Formula; System; Theory; Remark; Activation barrier (from the adsorbed state) [eV]; Transition-state energy (relative to the separated reactants) [eV]; Reverse barrier [eV]; Overall barrier (largest rise from any state to a later one) [eV]
dimer-reconstructed Si(100)-(2×1) surface with each dimer atom capped by one H; "etch step H2O2(g) → H2O (near the surface, with no covalent bond to it) + O (on its neighbour Si and the site's own Si), with the surface's Si-Si (the named bond) parted (the first reaction of H2O2 near the Si-Si back bond of (*Si)SiF3; once the site has reacted with 2 HF), 1.18 nm² cell"; HSE06-D3(BJ)//r2SCAN+rVV10; "r2SCAN+rVV10 missed its lab check on barriers; another bond may react more easily"; 0.95; 0.64; 6.18; 0.95